Computed values

formula & symmetry & system & theory & remark & result \\
\hline
Pt2Ge & Pnma & - & LDA (VWN) & - & N(E) within ~0.4 eV of E_F 0.241 states/eV per atom \\
V2NbHfS8 & P2/m, No. 10 & - & revPBE & doubtful: the average over energy may be far from the value at the Fermi level itself, and can even change the other way & N(E) within ~0.4 eV of E_F 0.615 states/eV per atom \\
NiCoMn2 & Pmmm, No. 47 & - & PW91 & - & N(E) within ~0.4 eV of E_F 1.283 states/eV per atom; highest spin moment of any atom 2.418 μ_B \\
IrCoPt2Si8 & R3m, No. 160 & - & GGA-PBEsol & - & N(E) within ~0.4 eV of E_F 0.218 states/eV per atom \\
Ti3Co3SiGe2 & P-62c & - & GGA-PBE & - & N(E) within ~0.4 eV of E_F 0.776 states/eV per atom; spin polarization near E_F 2.90 %; highest spin moment of any atom 0.172 μ_B; total-energy difference E − E(ordered P-6) 2.795 meV per atom \\
Nb5TaC2N4 & C2/m, No. 12 & (010)-plane biaxial strain: -1.6% & GGA-PBE & - & N(E) within ~0.4 eV of E_F 0.364 states/eV per atom; strain energy E_s 10.39 meV per atom; average in-plane stress (tensile positive) -9.477 GPa \\
Mo4Zr8CN3 & P-3m1, No. 164 & - & GGA-PBE & - & N(E) within ~0.4 eV of E_F 0.955 states/eV per atom \\
Ti8CN3 & C222 & +2% biaxial strain in the (001) plane & GGA-PBE & - & N(E) within ~0.4 eV of E_F 0.506 states/eV per atom \\